Simulation summary

Within r²SCAN, the (111) surface of ZrTaRu2 [Fm-3m] is found to have a surface formation energy of 2.35 J/m^2. the copper(II) chromate (100) surface [P-1] was studied in r²SCAN+U+rVV10, where its ionization energy equals 7.58 eV. Within HSE06, Mn6NaO24Ti8 [Pmmm] (remark: the magnetic order is undecided) is found to have a largest atomic magnetic moment of 4.14 Bohr magnetons, a magnetisation μ0M of 0.03 T and an energy by which FM order is favored over the best competing order of -18 meV per magnetic atom. Within PBEsol, Sc7Pd39BeSn8Si [Imm2] is found to have a net magnetic moment μ of 0.00 μB per atom. Ir2PdRuTe8 [P2_1/m] was studied in r²SCAN+rVV10, where its heat of formation equals -0.33 eV atom⁻¹. Within r²SCAN+rVV10, Ta2FeCoSiSb [Pmn21] is found to have an elastic shear modulus of 112 GPa and an elastic modulus of 284 GPa. Within r²SCAN, Ag3AsSe4 [Pmn2_1] is found to have a ρ of 5.86 g/cm³, an energy above the convex hull of competing phases of 24 meV per atom and a cohesion energy of 2.81 eV atom⁻¹. Within G₀W₀@HSE06 with spin-orbit coupling, K3La2O12V3 [C2/c] (start: HSE06) is found to have a computed Eg of 6.45 eV. InAlAs2 [R3m] was studied in HSE06, where its computed minimum direct band gap equals 1.33 eV and its computed E_gap with SO coupling equals 1.21 eV. Within r²SCAN+rVV10, Rb2Si4O9 [P-62m] is found to have a V/N of 18.3 Å³/atom. LiMg7O32PV15 [P1] was studied in r²SCAN+U, where its ρ equals 4.18 g/cm³ and its energy above the convex hull of competing phases equals 45 meV per atom. CoGeSc [Pnma] was studied in r²SCAN, where its computed Eg equals 0.00 eV. Within HSE06+D3, Ga6Mg5S6Se9Sn [P31m] is found to have a net magnetic moment μ of 0.00 μB per atom. Within r²SCAN, OTi5 [C2/c] is found to have a V/N of 14.9 Å³/atom. Within r²SCAN, 4H-barium germanate is found to have a ρ of 6.67 g/cm³, an energy above the convex hull of competing phases of 100 meV per atom and a cohesion energy of 5.25 eV atom⁻¹. In experiments on BaGeO3 (hexagonal), the density is 4.73 g/cm³. Within r²SCAN, As2Fe5Te2 [P4_2/m] is found to have a net magnetic moment μ of 1.43 μB per atom.